Computed values

PBE+D3(BJ) run on ordered Ge0.5Si0.5O2 in P21 finished: calculated largest spacing between adjacent energy levels near the Fermi level = 4.038 eV, calculated occupied-unoccupied gap = 4.038 eV
HSE06@PBE run on ordered Ge0.75Si0.25O2 in C2 finished: calculated largest spacing between adjacent energy levels near the Fermi level = 5.767 eV, calculated occupied-unoccupied gap = 5.767 eV
HSE06@PBE run on alpha-quartz germanium oxide in P3121, neutral oxygen-site vacancy, 27-atom supercell finished: calculated largest spacing between adjacent energy levels near the Fermi level = 4.616 eV, calculated occupied-unoccupied gap = 4.616 eV [measured: undoped GeO2 (hexagonal, quartz type, P3121): band gap 6.6 eV]
LDA run on GeSi2N4 in P21/m, neutral nitrogen-site vacancy (site 2 of 4), 28-atom supercell finished: calculated largest spacing between adjacent energy levels near the Fermi level = 1.201 eV, calculated occupied-unoccupied gap = 0.000 eV
HSE06 run on ordered In0.5Ga0.5S, neutral indium-site vacancy in a sheet, 36-atom supercell finished: calculated largest spacing between adjacent energy levels near the Fermi level = 1.906 eV, cell spin magnetic moment = 1 μB, maximum site-projected spin moment = 0.267 μB
HSE06 run on GeSe, neutral Se vacancy in a sheet, 36-atom cell finished: calculated largest spacing between adjacent energy levels near the Fermi level = 1.185 eV, calculated occupied-unoccupied gap = 1.185 eV
LDA run on MgCdZn2O4 in Pm, In substituting for Zn (site 2 of 2), 12.5% In finished: calculated largest spacing between adjacent energy levels near the Fermi level = 0.532 eV, calculated occupied-unoccupied gap = 0.000 eV
LDA run on BiSbAs2O10 in P-1, neutral oxygen-site vacancy (site 2 of 5), 28-atom supercell finished: calculated largest spacing between adjacent energy levels near the Fermi level = 1.257 eV, calculated occupied-unoccupied gap = 0.655 eV
r2SCAN run on ordered Mg0.5Cd0.25Hg0.25Te in Pm, neutral magnesium-site vacancy (site 2 of 2), 32-atom supercell (remark: doubtful: the moment doesn't fit the electron count, so bands are partly filled on this k-mesh) finished: calculated largest spacing between adjacent energy levels near the Fermi level = 1.069 eV, calculated occupied-unoccupied gap = 0.000 eV
RPBE run on Li4Cl3Br in Cmmm, S substituting for Cl (site 2 of 2), 1 in 12 finished: calculated largest spacing between adjacent energy levels near the Fermi level = 4.861 eV, calculated occupied-unoccupied gap = 0.493 eV
WC run on fluorite calcium difluoride, neutral fluorine-site vacancy, 24-atom supercell finished: calculated largest spacing between adjacent energy levels near the Fermi level = 5.894 eV, calculated occupied-unoccupied gap = 0.000 eV [measured: undoped CaF2 (Fm-3m): band gap 12.0 eV (approximate value)]
HSE06@PBE run on MgCd5Se5Te in Cm, Zn substituting for Cd (site 2 of 5), 1 in 15 finished: calculated largest spacing between adjacent energy levels near the Fermi level = 1.474 eV, calculated occupied-unoccupied gap = 1.474 eV